Calculated properties

Formula	Space group	Functional	Result
HfSn3O8	I-42m	optB86b-vdW	volume 11.4 Å³/atom
InGaP2O8	C2	PBE0	computed smallest direct gap 6.493 eV; shear modulus (Hill average) 17.79 GPa; Young's modulus (Hill average) 37.84 GPa; Poisson's ratio (Hill average) 0.063; longitudinal speed of sound in a polycrystal 3.409 km/s; transverse speed of sound in a polycrystal 2.328 km/s
calcium triphosphide	C2/m	r2SCAN	volume 20.5 Å³/atom
In2Al3As4Sb	Cm	PBEsol	volume 26.0 Å³/atom